Calculated properties

According to mBEEF, orthorhombic Cr5Ta [Cmmm] has a density of states within about 0.2 eV of the Fermi energy of 0.581 states/eV per atom. At the rMS-RPBEl level, hexagonal AuK2 [P6/mmm] (using the K2Cu cell parameters) shows a density of states within about 0.2 eV of the Fermi energy of 0.406 states/eV per atom and an average Fermi velocity of 6.205 10⁵ m/s. According to r2SCAN meta-GGA, rhombohedral ZrPbO3 [R-3] (ε_[0001] = +0.5%, uniaxial) has an orientationally averaged effective hole mass (harmonic average) of 0.818 mₑ, an energy difference ΔE with respect to the unstrained lattice of -0.057 meV per atom and a uniaxial stress σ (positive in tension) of 0.046 GPa. According to DSH, GeC [P3m1] (on the lattice of SiC) has a calculated minimum vertical band gap of 4.762 eV.